Simulation summary

compound, case, method, remark, barrier to aluminum migration by an interstitial or interstitialcy mechanism along [-101] [eV], barrier to aluminum migration by an interstitial or interstitialcy mechanism along [1-21] [eV]
Al diffusion along the coincidence interface of Cu(111) with Al-terminated α-Al2O3(0001), "13:4 heterointerface supercell, azimuthal angle 13.9°, misfit strain of -4.2% and -4.2% accommodated in Al2O3", r2SCAN, this method missed its lab check; an idealized interface; the cell's two interfaces act on each other across the thin layer, 1.63, 1.63